{"compound": "silicon-doped c-BN (F-43m) (Si on 6.25% of B sites, 5.3×10²¹ Si atoms per cm³)", "system": "periodic dopants in charge state q = 0, undoped lattice parameters from r2SCAN", "method": "r2SCAN", "remark": "not checked against measurements", "average relative change in lattice parameter for an unconstrained cell [%]": 1.296, "linear lattice dilation per unit dopant density [Å3]": 2.44, "calculated shift in band-gap energy when only the dopants' lattice strain is included [eV]": -0.051}
{"compound": "Ga_Mg-doped MgZnO₂ (Pmc21) at 6.25% site fraction, 1.3×10²¹ Ga/cm³", "system": "ordered alloy host at its undoped r2SCAN lattice constants, with a periodic neutral impurity array", "method": "r2SCAN", "remark": "not checked against measurements", "average relative change in lattice parameter for an unconstrained cell [%]": 0.166, "εa, dopant-induced strain along a with the cell relaxed [%]": 0.048, "Δb/b₀ on relaxing the cell [%]": 0.084, "c-axis lattice strain upon cell relaxation [%]": 0.365, "linear lattice dilation per unit dopant density [Å3]": 1.25, "calculated shift in band-gap energy when only the dopants' lattice strain is included [eV]": -0.020}